| compound | space group | case | theory | result |
|---|---|---|---|---|
| In2GaBSb2P2 | Pmm2 | - | PET-OMAD-S (machine-learned potential) | volume 23.6 Å³ per atom |
| ClHPbSe | C2/m | ε_biax = -1.5% in the (001) plane | rVV10 | volume 25.3 Å³ per atom |
| MgS5Zn4 | I-4m2 | - | PBEsol | bulk modulus 74 GPa |
| Al2As2InSb | P3m1 | - | r2SCAN | lattice constant a 4.234 Å; lattice constant c 10.36 Å; density 4.548 g/cm³; mean distance to the nearest neighbour 2.512 Å |
| NaHgSbS4 | I-4 | on the lattice of NaHgPS4 | PBEsol | lowest optical phonon at the zone centre (negative if imaginary) 36.31 cm⁻¹; mean electronic relative permittivity 5.665; long-wavelength refractive index (mean over directions) 2.380; birefringence (extraordinary less ordinary index) -0.056 |
| W2N | P63/mmc | - | r²SCAN-L | computed band gap 0.00 eV |
| GaInTi2 | P4/mmm | - | r2SCAN | energy of formation -0.40 eV per atom |
| Ga2InN4Sc | R-3m | +2.4% biaxial strain in (0001), no Poisson relaxation | r2SCAN | energy relative to the unstrained cell 19.57 meV/atom; mean in-plane stress, positive in tension 11.77 GPa |